Calculated properties

reaction Rh(MeCp)(chd)* → Rh(chd)* + (MeCp)* on Rh(111) precovered with 7.6 O per nm², 1.57 nm² cell, chd: 1,3-cyclohexadiene; harmonic transition-state theory on optB88-vdW//rev-vdW-DF2 (remark: the same calculation in rev-vdW-DF2 missed its lab check on clean surfaces' barriers; includes a transfer of charge that depends on the cell, and is probably overstated; the layer has a lower arrangement that the search missed; the search may have missed a lower arrangement of the layer; may be too fast, as any rise to the separated fragments isn't counted); log10 k_fwd (s⁻¹) at 200 °C: 3.1; log10 k_fwd (s⁻¹) at 300 °C: 4.9; log10 k_fwd (s⁻¹) at 400 °C: 6.1
decomposition of adsorbed Al(CH3)3 to adsorbed Al(CH3)2 and CH3 over Al/Rh-terminated RhAl(110) with 15.8 preadsorbed rhodium atoms per square nanometer, 1.01 nm² cell; harmonic transition-state theory on RPBE//rev-vdW-DF2 (remark: a bond is so stretched that an adsorbate may be little more than its pieces; an adsorbed state may be short-lived; it may split as it lands; only an estimate, as no saddle converged; further bonds break past the saddle); log10 k_fwd (s⁻¹) at 200 °C: 12.1; log10 k_fwd (s⁻¹) at 300 °C: 12.2; log10 k_fwd (s⁻¹) at 400 °C: 12.3
reaction IrCp(CO)2* → Ir(cyclo[CCHCHCHCH])(CO)2* + H* on Ir(111) precovered with 1.2 (Cp) per nm², 1.61 nm² cell; harmonic transition-state theory on rev-vdW-DF2 (remark: this method missed its lab check on clean surfaces' barriers; an adsorbate's ring lies on the surface, and has nearly left its metal; may be too fast, as any rise to the separated fragments isn't counted); log10 k_fwd (s⁻¹) at 200 °C: 6.5; log10 k_fwd (s⁻¹) at 300 °C: 7.7; log10 k_fwd (s⁻¹) at 400 °C: 8.6
reaction Ti(CH3CH(CH3)O)4* → Ti(CH3CH(CH3)O)3* + CH3CH(CH3)O* on Si-terminated C54-TiSi2(111) precovered with 7.7 CH3 per nm², 1.82 nm² cell; harmonic transition-state theory on r2SCAN+rVV10//rev-vdW-DF2 (remark: the same calculation in rev-vdW-DF2 missed its lab check on clean surfaces' barriers; the surface itself rearranges; an adsorbed state may be short-lived; the layer rearranges into a higher form than its reference, and a lower one may exist; a lower path, on which other bonds change too, may exist; may be too fast, as any rise to the separated fragments isn't counted); log10 k_fwd (s⁻¹) at 200 °C: -21.0; log10 k_fwd (s⁻¹) at 300 °C: -15.7; log10 k_fwd (s⁻¹) at 400 °C: -12.0
surface reaction SiH2Cl2* → SiH2Cl* + Cl* on the (100) face of δ-Ni2Si (lattice axes ordered b < a < c) with Ni termination and 22.9 preadsorbed Ni per nm², 1.05 nm² cell; harmonic transition-state theory on rev-vdW-DF2 (remark: this method missed its lab check on clean surfaces' barriers; an adsorbed state may be short-lived; it may split as it lands; the path may rise further; only an estimate, as no saddle converged; further bonds break past the saddle); log10 k_fwd (s⁻¹) at 200 °C: 12.0; log10 k_fwd (s⁻¹) at 300 °C: 12.1; log10 k_fwd (s⁻¹) at 400 °C: 12.1
NH3(ads) → NH2(ads) + H(ads) on Ru(0001) at a F precoverage of 11.8 nm⁻², 1.02 nm² cell; harmonic transition-state theory on rev-vdW-DF2 (remark: this method missed its lab check on clean surfaces' barriers; the barrier may be too high, as the path starts above the reactants' lowest state); log10 k_fwd (s⁻¹) at 200 °C: -12.5; log10 k_fwd (s⁻¹) at 300 °C: -8.1; log10 k_fwd (s⁻¹) at 400 °C: -5.1; log₁₀(k_−1/s⁻¹), reverse step, per site with θ = 1 for each reacting adsorbate, T = 300 °C: 5.8; log10 of the reactive sticking probability at 300 °C, assuming no blocking by the layer: -6.6
elementary step Mo(CH2CHCHCH2)3* + O* → Mo(CH2CHCHCH2)2(CH2CHCCH2)* + OH* on Mo(110); harmonic transition-state theory on rev-vdW-DF2 (remark: this method missed its lab check on barriers; the barrier may be far too high, as the path may not begin at the reactant's lowest pose); log10 k_fwd (s⁻¹ per site, unit coverages) at 200 °C: -11.7; log10 k_fwd (s⁻¹ per site, unit coverages) at 300 °C: -7.4; log10 k_fwd (s⁻¹ per site, unit coverages) at 400 °C: -4.3; log₁₀(k_−1/s⁻¹), reverse step, per site with θ = 1 for each reacting adsorbate, T = 300 °C: -0.2
CoCl2* dissociation to CoCl* and Cl* on the Al/Co-terminated CoAl(110) surface with 17.6 preadsorbed Co atoms per nm², 0.91 nm² cell; harmonic transition-state theory on rev-vdW-DF2 (remark: this method missed its lab check on clean surfaces' barriers; it may split as it lands; the barrier may be too high, as the path starts above the reactants' lowest state); log10 k_fwd (s⁻¹) at 200 °C: 9.2; log10 k_fwd (s⁻¹) at 300 °C: 9.8; log10 k_fwd (s⁻¹) at 400 °C: 10.2
the reaction Al(CH3)2F* → Al(CH3)F* + CH3* on Al/Ru-terminated RuAl(110); harmonic transition-state theory on optB88-vdW//rev-vdW-DF2 (remark: the same calculation in rev-vdW-DF2 missed its lab check on barriers); log10 k_fwd (s⁻¹) at 200 °C: 12.2; log10 k_fwd (s⁻¹) at 300 °C: 12.2; log10 k_fwd (s⁻¹) at 400 °C: 12.3; log₁₀(k_−1/s⁻¹), reverse step, per site with θ = 1 for each reacting adsorbate, T = 300 °C: 12.0; log10 of the reaction probability per gas-surface collision at 300 °C: 0.0
reaction Co(acac)2* → Co(CH3C(O)CHC(CH2)O)(acac)* + H* on Si-terminated CoSi2(111) precovered with 8.1 H per nm², 1.49 nm² cell, acac: acetylacetonate; harmonic transition-state theory on rev-vdW-DF2 (remark: this method missed its lab check on clean surfaces' barriers; the layer has a lower arrangement that the search missed; may be too fast, as any rise to the separated fragments isn't counted); log10 k_fwd (s⁻¹) at 200 °C: 8.4; log10 k_fwd (s⁻¹) at 300 °C: 9.4; log10 k_fwd (s⁻¹) at 400 °C: 10.2; log10 of the reactive sticking probability at 300 °C, assuming no blocking by the layer: 0.0
reaction Ti(N(CH3)2)2Cl2* + SiCl3* → Ti(N(CH3)2)2Cl* + SiCl4* on Si/Ti-terminated Ti5Si3(0001); harmonic transition-state theory on r2SCAN+rVV10//rev-vdW-DF2 (remark: the same calculation in rev-vdW-DF2 missed its lab check on barriers; run without spin, with rev-vdW-DF2's change with spin added; the program warned about an electronic state; the barrier may be far too high, as the path may not begin at the reactant's lowest pose; further bonds break past the saddle); log10 k_fwd (s⁻¹ per site, unit coverages) at 200 °C: -7.5; log10 k_fwd (s⁻¹ per site, unit coverages) at 300 °C: -4.0; log10 k_fwd (s⁻¹ per site, unit coverages) at 400 °C: -1.5; log₁₀(k_−1/s⁻¹), reverse step, per site with θ = 1 for each reacting adsorbate, T = 300 °C: 5.8
step in which adsorbed Hf(NH)I3 and adsorbed H react to give adsorbed Hf(NH)I2 and adsorbed HI on Hf/N-terminated HfN(100); harmonic transition-state theory on RPBE//rev-vdW-DF2 (remark: freeing the products takes more than this barrier; a reactant or product has no intact minimum); log10 k_fwd (s⁻¹ per site, unit coverages) at 200 °C: -18.0; log10 k_fwd (s⁻¹ per site, unit coverages) at 300 °C: -12.6; log10 k_fwd (s⁻¹ per site, unit coverages) at 400 °C: -8.7
the reaction Mo(cyclo[CCHCHCHCH])* → Mo* + cyclo[CCHCHCHCH]* on Si-terminated Mo5Si3(110); harmonic transition-state theory on RPBE//rev-vdW-DF2 (remark: a much lower path may exist; DFT didn't follow the whole path); log10 k_fwd (s⁻¹) at 200 °C: -16.2; log10 k_fwd (s⁻¹) at 300 °C: -11.1; log10 k_fwd (s⁻¹) at 400 °C: -7.5; log₁₀(k_−1/s⁻¹), reverse step, per site with θ = 1 for each reacting adsorbate, T = 300 °C: 1.4
reaction Mo(NH3)Cp2* → Mo(NH2)Cp2* + H* on Mo/N-terminated β-Mo2N(001); harmonic transition-state theory on RPBE//rev-vdW-DF2 (remark: an adsorbate's ring lies on the surface, and has nearly left its metal); log10 k_fwd (s⁻¹) at 200 °C: 3.4; log10 k_fwd (s⁻¹) at 300 °C: 4.9; log10 k_fwd (s⁻¹) at 400 °C: 5.9; log₁₀(k_−1/s⁻¹), reverse step, per site with θ = 1 for each reacting adsorbate, T = 300 °C: -3.1
the reaction CH3CH(CH3)CH3* → CH3CH(CH2)CH3* + H* on Al-terminated NiAl(100); harmonic transition-state theory on r2SCAN+rVV10//rev-vdW-DF2 (remark: the same calculation in rev-vdW-DF2 missed its lab check on barriers); log10 k_fwd (s⁻¹) at 200 °C: 2.3; log10 k_fwd (s⁻¹) at 300 °C: 4.0; log10 k_fwd (s⁻¹) at 400 °C: 5.2; log₁₀(k_−1/s⁻¹), reverse step, per site with θ = 1 for each reacting adsorbate, T = 300 °C: -1.7; log10 of the reaction probability per gas-surface collision at 300 °C: -7.9
reaction SiH3CH3* → SiH2CH3* + H* on Si-terminated PtSi(011) (axes b < a < c) precovered with 4.4 PF3 per nm², 1.58 nm² cell; harmonic transition-state theory on RPBE//rev-vdW-DF2 (remark: the layer rearranges into a lower form than its reference; the layer has a lower arrangement that the search missed; counts from the reactant's rearranged layer; the search may have missed a lower arrangement of the layer; the reactant is unbound in this method, so this means little); log10 k_fwd (s⁻¹) at 200 °C: 0.0; log10 k_fwd (s⁻¹) at 300 °C: 1.9; log10 k_fwd (s⁻¹) at 400 °C: 3.2
the reaction Zr(CH3O)(MeCp)2(CH2)* → Zr(CH3O)(MeCp)2* + CH2* on Al-terminated D023-ZrAl3(110); harmonic transition-state theory on r2SCAN+rVV10//rev-vdW-DF2 (remark: the same calculation in rev-vdW-DF2 missed its lab check on barriers; no saddle, and the path may rise further); log10 k_fwd (s⁻¹) at 200 °C: 1.3; log10 k_fwd (s⁻¹) at 300 °C: 3.4; log10 k_fwd (s⁻¹) at 400 °C: 4.8; log₁₀(k_−1/s⁻¹), reverse step, per site with θ = 1 for each reacting adsorbate, T = 300 °C: 1.5
the reaction Si2H6* + Cl* → SiH3SiH2* + HCl* on Si-terminated tetragonal MoSi2(112) precovered with 4.8 Cl per nm², 1.24 nm² cell; harmonic transition-state theory on optB88-vdW//rev-vdW-DF2 (remark: the same calculation in rev-vdW-DF2 missed its lab check on clean surfaces' barriers; the surface itself rearranges; the layer rearranges into a higher form than its reference, and a lower one may exist); log10 k_fwd (s⁻¹ per site, unit coverages) at 200 °C: -0.5; log10 k_fwd (s⁻¹ per site, unit coverages) at 300 °C: 1.8; log10 k_fwd (s⁻¹ per site, unit coverages) at 400 °C: 3.5; log₁₀(k_−1/s⁻¹), reverse step, per site with θ = 1 for each reacting adsorbate, T = 300 °C: 6.5
the reaction Pt(CH3)2(Cp)* → Pt(CH3)2* + (Cp)* on Pt(111); harmonic transition-state theory on rev-vdW-DF2 (remark: this method missed its lab check on barriers; an adsorbate's ring lies on the surface, and has nearly left its metal); log10 k_fwd (s⁻¹) at 200 °C: 9.6; log10 k_fwd (s⁻¹) at 300 °C: 10.4; log10 k_fwd (s⁻¹) at 400 °C: 10.9
the reaction Al(N(CH3)2)3* → Al(N(CH3)2)2* + N(CH3)2* on Al-terminated θ-CuAl2(001) precovered with 2.2 acac per nm², 1.83 nm² cell, acac: acetylacetonate; harmonic transition-state theory on optB88-vdW//rev-vdW-DF2 (remark: the same calculation in rev-vdW-DF2 missed its lab check on clean surfaces' barriers; the surface itself rearranges; the layer rearranges into a higher form than its reference, and a lower one may exist; the layer has a lower arrangement that the search missed; may be too fast, as any rise to the separated fragments isn't counted); log10 k_fwd (s⁻¹) at 200 °C: -4.7; log10 k_fwd (s⁻¹) at 300 °C: -1.6; log10 k_fwd (s⁻¹) at 400 °C: 0.6
Si3H8* → SiH3SiHSiH3* + H* on Co/Si-terminated CoSi(100) with 3.2 Me-amd per nm², 1.56 nm² cell, Me-amd: N,N'-dimethylacetamidinate; harmonic transition-state theory on rev-vdW-DF2 (remark: this method missed its lab check on clean surfaces' barriers; it may split as it lands; the layer has a lower arrangement that the search missed; the barrier may be far too high, as the path may not begin at the reactant's lowest pose); log10 k_fwd (s⁻¹) at 200 °C: -1.1; log10 k_fwd (s⁻¹) at 300 °C: 1.0; log10 k_fwd (s⁻¹) at 400 °C: 2.5
surface reaction Al(N(CH3)2)3* -> Al(N(CH3)2)2* + N(CH3)2* on Al3Sc(111) terminated by both Al and Sc, precovered with 6.9 Cl per nm², 2.03 nm² cell; harmonic transition-state theory on rev-vdW-DF2 (remark: this method missed its lab check on clean surfaces' barriers; the layer rearranges into a higher form than its reference, and a lower one may exist; may be too fast, as any rise to the separated fragments isn't counted); log10 k_fwd (s⁻¹) at 200 °C: 7.0; log10 k_fwd (s⁻¹) at 300 °C: 8.0; log10 k_fwd (s⁻¹) at 400 °C: 8.6
the reaction CNH2* → CNH* + H* on Al/Cu-terminated η2-CuAl(001) (axes b < c < a); harmonic transition-state theory on rev-vdW-DF2 (remark: this method missed its lab check on barriers); log10 k_fwd (s⁻¹) at 200 °C: 1.8; log10 k_fwd (s⁻¹) at 300 °C: 3.8; log10 k_fwd (s⁻¹) at 400 °C: 5.3; log₁₀(k_−1/s⁻¹), reverse step, per site with θ = 1 for each reacting adsorbate, T = 300 °C: 2.6
the reaction Ni(tmeda)Cl* + AlH(CH3)2Cl* → NiH(tmeda)Cl* + Al(CH3)2Cl* on Al-terminated Ni2Al3(10-11), tmeda: tetramethylethylenediamine; harmonic transition-state theory on rev-vdW-DF2 (remark: this method missed its lab check on barriers; the barrier may be far too high, as the path may not begin at the reactant's lowest pose); log10 k_fwd (s⁻¹ per site, unit coverages) at 200 °C: 0.8; log10 k_fwd (s⁻¹ per site, unit coverages) at 300 °C: 2.6; log10 k_fwd (s⁻¹ per site, unit coverages) at 400 °C: 3.8; log₁₀(k_−1/s⁻¹), reverse step, per site with θ = 1 for each reacting adsorbate, T = 300 °C: 3.6